Calculated properties

monoclinic Mg2Zn2SeTe3 in Cm by PET-MAD-S 1.6 (machine-learned potential) → ΔEf -0.9 eV per atom
tetragonal SrCa3Li2 in P4mm by r2SCAN+SOC → ΔEf 0.0 eV per atom
Ge4Te4SSe3 in Cm by rVV10 → ΔEf -0.1 eV per atom
trigonal YMn2O6 in P-31m by optB88-vdW → ΔEf -2.4 eV per atom
tetragonal VNbWC3 in I4mm by r2SCAN+SOC → ΔEf -0.3 eV per atom
rhombohedral Mg2RhAl3 in R-3m by vdW-DF3-opt2 → ΔEf -0.4 eV per atom
rhombohedral Mo2SSeTe2 in R3m by r2SCAN+rVV10+SOC (remark: doubtful: it includes the strain energy of another functional's geometry) → ΔEf -0.6 eV per atom
MgRhZn in I4mm by HSE06 hybrid DFT (remark: doubtful: it includes the strain energy of another functional's geometry) → ΔEf -0.5 eV per atom
orthorhombic HfWO4 in Cmmm by MS2 (remark: doubtful: it includes the strain energy of another functional's geometry) → ΔEf -2.6 eV per atom
hexagonal Li2AgAs in P6_3/mmc by GGA-PBEsol → ΔEf -0.5 eV per atom
orthorhombic Ta2Nb2CN3 in Pmm2 by PET-OMat-S (machine-learned potential) → ΔEf -1.0 eV per atom
tetragonal Zr2Nb2Pd in I4/mmm by GGA-PBEsol → ΔEf -0.3 eV per atom
L21 MnCu2Al by TPSS → ΔEf -0.1 eV per atom
trigonal Hg2Cd4S3Se3 in P3m1 by r2SCAN meta-GGA → ΔEf -0.6 eV per atom
tetragonal BeCu2GeSe4 in I-42m by PBEsol+D3(BJ) (remark: doubtful: it includes the strain energy of another functional's geometry) → ΔEf -0.3 eV per atom
monoclinic BaBiSe3 in C2/m by DFT-LDA → ΔEf -1.0 eV per atom